DFT results

Ruddlesden–Popper Ba<sub>3</sub>Zr<sub>2</sub>O<sub>7</sub> / Slack's formula on r2SCAN's elastic constants / κ<sub>L</sub> (Slack, 300 K) 10.2 W/m-K
GeSiSe3 (C2/m) / Slack's formula on optB86b-vdW's elastic constants / κ<sub>L</sub> (Slack, 300 K) 1.8 W/m-K
marcasite-type iron diphosphide (Pnnm) / Slack's formula on r2SCAN's elastic constants / κ<sub>L</sub> (Slack, 300 K) 124.4 W/m-K
tetragonal barium tungsten oxide / Slack's formula on r2SCAN's elastic constants / κ<sub>L</sub> (Slack, 300 K) 1.6 W/m-K; vs observed: thermal conductivity 3 W/(m K) (single crystal, 298 K)